transition-state theory on r²SCAN+rVV10 gives the reaction Ru(EtCp)2 → C14H17Ru* + H* (by C-H scission; Ru(EtCp)2 = bis(ethylcyclopentadienyl)ruthenium) on clean (100) facet of Cu (1.01 nm² supercell, gas pressure 10 Pa) (remark: this method missed its lab check on sticking probabilities; assumes that the H is carried off; crowded by its periodic images) a lg(r_net / s⁻¹) per site, competing pathways excluded, T = 150 °C of 1.6, a lg(r_net / s⁻¹) per site, competing pathways excluded, T = 250 °C of 1.8, a lg(r_net / s⁻¹) per site, competing pathways excluded, T = 350 °C of 1.4 and a lg(r_net / s⁻¹) per site, competing pathways excluded, T = 450 °C of 1.2.
transition-state theory on optB88-vdW//r²SCAN+rVV10 gives the reaction [C4H9S]* + InMe3 → Me* + [C4H9S]InMe2 (InMe3 = trimethylindium) at a full inhibitor layer of butanethiol (bound by BuSH + OH* → C4H9S* + H2O; 3.3 per nm²), less one molecule per cell, on amorphous HfO2 with 6.7 OH per nm² (1.19 nm² cell, gas at 10 Pa) (remark: not checked against measurements; no saddle was found; one patch of a glass that a learned potential made; the products lie above the transition state; with estimated vibrations) a lg(r_net / s⁻¹) per site, competing pathways excluded, T = 150 °C of -15.5, a lg(r_net / s⁻¹) per site, competing pathways excluded, T = 250 °C of -11.5 and a lg(r_net / s⁻¹) per site, competing pathways excluded, T = 350 °C of -8.7.
transition-state theory on rev-vdW-DF2//r²SCAN+rVV10 predicts that the reaction MoCl5 → MoCl4* + Cl* at a full inhibitor layer of bis(dimethylamino)dimethylsilane (bound by SiMe2(NMe2)2 → SiC4H12N* + C2H6N*; 1.3 per nm²) on bare cubic TaN(100), distorted (1.54 nm² cell, gas at 10 Pa) (remark: not checked against measurements; its electronic state is in doubt; the ideal slab's distortion is peculiar to this cell; the product can fall back, so it assumes a further step that takes 1 s; with estimated vibrations) has a lg(r_net / s⁻¹) per site, competing pathways excluded, T = 250 °C of -6.3, a lg(r_net / s⁻¹) per site, competing pathways excluded, T = 400 °C of -4.9 and a lg(r_net / s⁻¹) per site, competing pathways excluded, T = 550 °C of -4.0.
transition-state theory on HSE06-D3(BJ)//r²SCAN+rVV10 predicts that the reaction O-H* + Ru(tmm)(CO)3 → O-Ru(CO)3(tmm·H)* (Ru(tmm)(CO)3 = tricarbonyl(trimethylenemethane)ruthenium) at a full inhibitor layer of (dimethylamino)trimethylsilane (bound by SiMe3(NMe2) + H* → SiC3H9* + C2H7N; 2.5 per nm²) on (101) face of α-cristobalite (SiO2) bearing 4.9 single silanol groups per square nanometer (1.63 nm² supercell, gas pressure 10 Pa) (remark: not checked against measurements; from a constrained structure, not a true saddle; the product can fall back, so it assumes a further step that takes 1 s; with estimated vibrations) has a lg(r_net / s⁻¹) per site, competing pathways excluded, T = 150 °C of -27.0, a lg(r_net / s⁻¹) per site, competing pathways excluded, T = 250 °C of -24.5 and a lg(r_net / s⁻¹) per site, competing pathways excluded, T = 350 °C of -22.8.
transition-state theory on rev-vdW-DF2//r²SCAN+rVV10 predicts that the reaction Mo(CO)2(NO)* + H2 → MoH(CO)2(NO)* + H* (with that H on an atom that held the fragment) on hydroxylated monoclinic ZrO2(-111), with 4.5 bridging OH per nm², carrying the product of O-H* + Mo(MeCp)(CO)2(NO) → O-Mo(CO)2(NO)* + MeCpH (1.33 nm² supercell, gas pressure 10 Pa) (remark: not checked against measurements; the product can fall back, so it assumes a further step that takes 1 s; the reference surface relaxed to a lower form) has a lg(r_net / s⁻¹) per site, competing pathways excluded, T = 150 °C of -4.2, a lg(r_net / s⁻¹) per site, competing pathways excluded, T = 250 °C of -5.0, a lg(r_net / s⁻¹) per site, competing pathways excluded, T = 350 °C of -5.8 and a lg(r_net / s⁻¹) per site, competing pathways excluded, T = 450 °C of -6.5.
transition-state theory on rev-vdW-DF2//r²SCAN+rVV10 gives the reaction Mo(C6H6)2 → C12H11Mo* + H* (by C-H scission) at a full inhibitor layer of aniline (bound by aniline → C6H6N* + ½ H2; 2.7 per nm²), less one molecule per cell, on clean (110) facet of W (1.48 nm² supercell, gas pressure 10 Pa) (remark: not checked against measurements; a by-product's leaving isn't counted; a spectator ligand has slipped on or left its metal; a structure isn't fully relaxed; an unconfirmed saddle; other bonds change too; with estimated vibrations) a lg(r_net / s⁻¹) per site, competing pathways excluded, T = 150 °C of 4.2, a lg(r_net / s⁻¹) per site, competing pathways excluded, T = 250 °C of 4.2 and a lg(r_net / s⁻¹) per site, competing pathways excluded, T = 350 °C of 4.1.
transition-state theory on r²SCAN+rVV10 predicts that the reaction Cu(dmap)2 → Cu(dmap)* + dmap* (Cu(dmap)2 = bis(1-dimethylamino-2-propoxo)copper) on pristine TiN(100) (1.78 nm² supercell, gas pressure 10 Pa) (remark: this method missed its lab check on sticking probabilities; a higher saddle may lie on the way; a lower path may exist; a structure isn't fully relaxed; the adsorbed molecule has a nearly broken bond; the product can fall back, so it assumes a further step that takes 1 s) has a lg(r_net / s⁻¹) per site, competing pathways excluded, T = 150 °C of -3.0, a lg(r_net / s⁻¹) per site, competing pathways excluded, T = 250 °C of -2.4, a lg(r_net / s⁻¹) per site, competing pathways excluded, T = 350 °C of -2.0 and a lg(r_net / s⁻¹) per site, competing pathways excluded, T = 450 °C of -1.7.
transition-state theory on r²SCAN+rVV10 predicts that the reaction Hf(NMe2)4 → C8H23HfN4* + H* (by C-H scission, on the surface's metal atoms; Hf(NMe2)4 = tetrakis(dimethylamido)hafnium) at a full inhibitor layer of (dimethylamino)trimethylsilane (bound by SiMe3(NMe2) → SiC3H9* + C2H6N*; 1.1 per nm²) on (2×2) oxygen-covered Ru(0001) surface (¼ ML in threefold hcp sites) (1.76 nm² supercell, gas pressure 10 Pa) (remark: not checked against measurements; assumes that the H is carried off; the inhibitors move aside, over an unknown barrier; with estimated vibrations) has a lg(r_net / s⁻¹) per site, competing pathways excluded, T = 150 °C of -5.1, a lg(r_net / s⁻¹) per site, competing pathways excluded, T = 250 °C of -5.2 and a lg(r_net / s⁻¹) per site, competing pathways excluded, T = 350 °C of -5.3.